Calculated properties

rSCAN run on RuZrNbN2 in R3m finished: density of states within about 0.2 eV of the Fermi level = 0.542 states/eV per atom
BEEF-vdW run on CaSn2Bi2 in R-3m, -3% biaxial strain in the (10-10) plane finished: density of states within about 0.2 eV of the Fermi level = 0.093 states/eV per atom
DFT-r2SCAN run on BaIn4Sb2 in C2/m, applied [001]–[010] shear of +1.5% finished: density of states within about 0.2 eV of the Fermi level = 0.260 states/eV per atom
DFT-HSE06 run on MoSn2S5Se in P3m1 finished: density of states within about 0.2 eV of the Fermi level = 0.081 states/eV per atom
AM05 run on HfZrTaS6, sheet, +2.4% biaxial strain in its plane finished: density of states within about 0.2 eV of the Fermi level = 0.375 states/eV per atom, energy relative to the unstrained cell = 12.93 meV/atom, mean in-plane stress, positive in tension = 2.260 N/m
MGGAC run on Fe2Ir4Ni3 in C2/m (remark: not the ground state) finished: density of states within about 0.2 eV of the Fermi level = 0.970 states/eV per atom, spin polarisation near the Fermi level = -0.54 %, largest spin moment on one atom = 3.075 μB
DFT-PBEsol run on V2Cr3 in I4/mmm, -2% biaxial strain parallel to (001) finished: density of states within about 0.2 eV of the Fermi level = 0.626 states/eV per atom, energy relative to the unstrained cell = 16.08 meV/atom, mean in-plane stress, positive in tension = -10.86 GPa
DFT-PBEsol run on Ti3PbO in Cmcm finished: density of states within about 0.2 eV of the Fermi level = 0.810 states/eV per atom
optB88-vdW run on Nb2In in I4/mmm finished: density of states within about 0.2 eV of the Fermi level = 0.907 states/eV per atom, mean Fermi velocity = 3.287 10⁵ m/s
WC run on AgSc2CSn in P4/mmm, lattice parameters set to MgSc2CSn values finished: density of states within about 0.2 eV of the Fermi level = 0.418 states/eV per atom
N12 run on B20 CrGe in P213, uniaxially strained by +1.5% along [111], zero transverse strain finished: density of states within about 0.2 eV of the Fermi level = 1.056 states/eV per atom, spin polarisation near the Fermi level = 29.01 %, largest spin moment on one atom = 0.804 μB
r2SCAN+D4 run on SbB3N2P2 in P3m1 finished: density of states within about 0.2 eV of the Fermi level = 0.118 states/eV per atom
r2SCAN+rVV10 run on PdTa2Te5Se in Cm finished: density of states within about 0.2 eV of the Fermi level = 0.208 states/eV per atom
WC run on Cu3Ag in Pmm2 finished: density of states within about 0.2 eV of the Fermi level = 0.311 states/eV per atom
r2SCAN-L run on Al3PAs2 in Immm finished: density of states within about 0.2 eV of the Fermi level = 0.363 states/eV per atom
LDA (VWN) run on Ta3Ru4Zn in R-3m finished: density of states within about 0.2 eV of the Fermi level = 0.578 states/eV per atom